DFT results

HSE06 gives an O vacancy with added F near the interface of amorphous Al2O3 on β-Ga2O3(-201) (within non-crystalline Al2O3, 0.7 Å from interface no. 2) (remark: one site in one model; a lower structure may be missing; not checked against measurements) a binding energy (positive if bound) relative to interstitial F 4.5 Å into the β-Ga2O3 (Fermi level at the VBM of β-Ga2O3) of 4.06 eV and a binding energy (positive if bound) relative to interstitial F 4.5 Å into the β-Ga2O3 (Fermi level at mid-gap of β-Ga2O3) of 4.06 eV.